Simulation summary

formula, symmetry, case, method, remark, result
Ag1 Al2 Co1, P4/mmm, -, PET-OMat-S (machine-learned potential), -, arithmetic mean of the Voigt and Reuss shear moduli 50.62 GPa; Hill Young's modulus EH 132.5 GPa; stiffness matrix element C11 188.6 GPa; stiffness matrix element C12 92.40 GPa; stiffness matrix element C13 94.22 GPa; stiffness matrix element C33 123.9 GPa
Sc2InN3, Immm, -1% uniaxial strain along [010], LDA, doubtful: it includes the strain energy of another functional's geometry, E_strained − E_unstrained -2.366 meV/atom
Hf1 O4 Si4 Zr3, I4mm, -, r²SCAN, -, cell volume per atom 13.1 Å³ per atom
Cr1 S8 Sn2 W1, -, "isolated sheet, in-plane εxx = εyy = +4.5%", r²SCAN, doubtful, work function Φ 4.15 eV